DFT results

At the hybrid DFT (HSE06) level, CaPbSe₂ (space group I4₁/amd, no. 141) (carriers: both) shows a HSE06 minimum direct CB1–CB2 splitting near the CBM of 0.00 eV, a smallest HSE06 direct gap between the first and second conduction bands near the band edge (up to 5 eV) of 0.00 eV, a smallest eigenvalue of the HSE06 hole effective mass tensor of 0.15 m0, a HSE06 hole effective mass along the heaviest direction of 5.73 m0, a hole density-of-states effective mass (HSE06) of 1.29 m0 and an assured HSE06 hole DOS effective mass of 1.29 m0.
According to hybrid DFT (HSE06), Li₃CdZn₂In₃As₃P₃ (space group Pmm2, no. 25) (carriers: both) has a HSE06 minimum direct CB1–CB2 splitting near the CBM of 0.70 eV, a smallest HSE06 direct gap between the first and second conduction bands near the band edge (up to 5 eV) of 0.70 eV, a smallest eigenvalue of the HSE06 hole effective mass tensor of 0.11 m0, a HSE06 hole effective mass along the heaviest direction of 2.54 m0, a hole density-of-states effective mass (HSE06) of 0.39 m0 and an assured HSE06 hole DOS effective mass of 0.39 m0.
At the hybrid DFT (HSE06) level, Hg3Be4Te7 (space group C2) (carriers: both) shows a HSE06 minimum direct CB1–CB2 splitting near the CBM of 0.43 eV, a smallest HSE06 direct gap between the first and second conduction bands near the band edge (up to 5 eV) of 0.43 eV, a smallest eigenvalue of the HSE06 hole effective mass tensor of 0.33 m0, a HSE06 hole effective mass along the heaviest direction of 0.61 m0, a hole density-of-states effective mass (HSE06) of 0.44 m0 and an assured HSE06 hole DOS effective mass of 0.44 m0.
At the hybrid DFT (HSE06) level, ZnGaON (space group P3m1) (remark: or more) shows a HSE06 minimum direct CB1–CB2 splitting near the CBM of 3 eV.
According to hybrid DFT (HSE06), Cd2SiO4 (space group Fddd) has a HSE06 minimum direct CB1–CB2 splitting near the CBM of 3.75 eV.
According to hybrid DFT (HSE06), Zn4In3AlP4Te4 (space group R3m) (carriers: both) has a HSE06 minimum direct CB1–CB2 splitting near the CBM of 0.51 eV, a smallest HSE06 direct gap between the first and second conduction bands near the band edge (up to 5 eV) of 0.51 eV, a smallest eigenvalue of the HSE06 hole effective mass tensor of 0.25 m0, a HSE06 hole effective mass along the heaviest direction of 1.49 m0, a hole density-of-states effective mass (HSE06) of 0.40 m0 and an assured HSE06 hole DOS effective mass of 0.40 m0.